Calculated properties

We ran r2SCAN+rVV10 on the etch step Br2(g) → Br (near the surface, with no covalent bond to it) + Br (on its neighbour Si), with none of the surface's bonds parted, where Br isn't free, but shares its unpaired electron with Br, 2.9 Å away (the first reaction of Br2 near the Si-Si back bond of (*Si)2(*SiBr)SiBr) on Si(100)-(2×1), with one Br on each dimer atom (1.18 nm² cell) (remark: not checked against measurements) and found that its initial-state adsorption energy E_ads (negative values indicate binding) is -0.25 eV.